Simulation summary

Formula & Space group & Functional & Electronic DOS in a window of about ±0.4 eV centered on the Fermi energy [states/eV per atom] \\
\hline
CaTaAs$_{2}$ & R$\bar{3}$m & DFT (r2SCAN) & 0.434 \\